HSE06 predicts that Rh3AsP in I212121 (remark: without LO-TO splitting) has a highest Γ-point phonon frequency of 413 1/cm. HSEsol gives RuAgZnSn in F-43m (remark: doubtful: differences from other cells or methods may come from unequal k-meshes, smearings or other settings; without LO-TO splitting) a highest Γ-point phonon frequency of 176 1/cm.